Simulation summary

[r2SCAN+rVV10] α-cristobalite SiO₂(101) with a single-silanol surface concentration of 4.9 × 10¹⁴ cm⁻², reaction O-Si(OEt)3* + N2H4 → O-Si(OEt)2(NHNH2)* + EtOH (co-reactant's ligand exchange; following O-H* + Si(OEt)4 → O-Si(OEt)3* + EtOH; the grafted Si is bonded to one O of the surface), periodic cell with a 1.63 nm² cross section (remark: not checked against measurements): E(pre-reaction complex) − E(surface) − E(gas-phase reactant) = -0.91 eV, reaction energy from separated reactants to separated products = 0.57 eV, ΔE from infinitely separated reactants to infinitely separated products for the best of the sites tested = 0.38 eV, energy change on going from infinitely separated reactants to surface-bound products, before any desorb = -0.08 eV, energy change on desorption of the product molecule (adsorbed → gas) = 0.66 eV